DFT results

ZnSiN2 [R3m]; optB88-vdW; hole eff. mass (directional harmonic avg.) 0.635 m_e
Ti2WSi6 [C2/m], (100) surface, 8.1 Å film; DFT-PBEsol; electronic density of states near the Fermi level (within about 0.2 eV) 0.469 states/eV per atom
In2TeSe [R3m], 2D sheet, number of layers: 2; r²SCAN+D3(BJ) (remark: doubtful); conduction band minimum below the vacuum level 4.11 eV
rutile VO2 [P42/mnm], (001) surface, 6.8 Å film; DFT (LDA); γ_surf 1.67 J/m^2
SiO2, (100) thin film, thickness ~8 Å, S replacing the outermost O atoms; HSEsol; calculated min. direct gap 2.504 eV
Ti [Fm-3m], (110) surface, 18.6 Å film; DFT-PBE; E_vac − EF 3.36 eV; vs lab value: Ti (hcp, P63/mmc): work function 4.33 eV
TiSe2, neutral Ti vacancy (VTi) in a sheet, 36 atoms per supercell; DFT (r2SCAN) (remark: doubtful); E_vac − EF 6.11 eV
TaWO4 [Cmmm], (010) face, film thickness 14.2 Å; DFT-PBE; average nearest-neighbour interatomic distance 1.985 Å; z_max − z_min of the slab's atomic positions 13.88 Å; minimum interatomic distance 1.867 Å
w-BN; HSEsol; calculated largest gap near EF 6.457 eV; calculated gap between the highest occupied and lowest unoccupied levels 6.457 eV; vs lab value: BN (hexagonal (α-BN), P63/mmc): band gap 6.0 eV (approximate)
CdHgZn2S4 [Cm]; DFT-PBEsol; ΔHf -0.60 eV atom⁻¹
WZrSi2, (010) thin film, thickness t ≈ 10 Å (ordered-cell indices), Ta substitution at the outermost Zr sites; revPBE; E_vac − EF 3.72 eV
ScCu3In2O6 [C2/m], (010) face, film thickness 9.8 Å; r²SCAN+D3(BJ)-ATM; conduction band minimum below the vacuum level 3.48 eV